Computed values

Co4NbTi (space group F-43m), under biaxial strain of +3% in the (110) plane, other dimensions fixed by DFT-PBEsol => calculated band gap 0.00 eV
Zn3Cd3Mg2O8 (space group P3m1), +2.4% axial strain along [0001] at fixed cross-section by PBE0@PBE => calculated band gap 2.36 eV
MgGeO2 (space group Cmc21) by rSCAN => calculated band gap 2.22 eV
ZrMg2GeN4 (space group Cm) by HSE06@PBE => calculated band gap 1.10 eV
Cu3TeS3Cl (space group R3m), under biaxial strain of +3% in the (0001) plane, other dimensions fixed by B3PW91 => calculated band gap 1.43 eV
ordered Sn0.5Si0.5O2 (space group P2), biaxially strained by -2.4% in the (100) plane by HSE06@PBE => calculated band gap 3.98 eV
VTaS5 (space group Pmm2), [100]–[010] shear strain: +1.5% by optB88-vdW => calculated band gap 0.00 eV
Y2ScInN4 (space group Pmmm), +6.75% shear strain between [100] and [010] by DFT-PBEsol => calculated band gap 0.41 eV
rutile HfO2 (space group P42/mnm) by HSE06@PBE => calculated band gap 5.74 eV [experiment: HfO2 (phase not stated): band gap 5.8 eV (approximate value)]
AlBAs2 (space group P-4m2) by GW (G0W0 from PBE) => calculated band gap 1.28 eV
Ga5Pb3 (space group C222) by DFT-r2SCAN => calculated band gap 0.00 eV
ZrSiC2 (space group P63mc) by PW91 => calculated band gap 0.83 eV